Simulation summary

Formula & Space group & Method & Remark & Mixing energy relative to GaP and BP in the P63mc structure [meV atom⁻¹] \\
\hline
BGaP$_2$ & Cm & LDA & doubtful: it includes the strain energy of another functional's geometry & 125.6 \\